Simulation summary

r²SCAN predicts that Ru4Rh3Pt2 (C2/m) has an absorption of a small sphere in water (400 to 700 nm) of 5.9 μm²/μm³ and an absorption of a small sphere in water (700 to 1350 nm) of 1.5 μm²/μm³.